rhombohedral Pb2SeI2 [R-3m, No. 166]
functional: r2SCAN+rVV10
enthalpy of formation: -0.70 eV/atom

BaV3O8 [P21/m]
functional: r2SCAN+U+rVV10
modulus of elasticity in shear: 33 GPa
Young's modulus: 87 GPa

cubic MnNi7 [Fm-3m, No. 225]
functional: DFT (r2SCAN)
K0: 204 GPa

La3Ga4 [R-3], (10-10) surface
functional: DFT (r2SCAN)
specific surface energy: 0.81 J m⁻²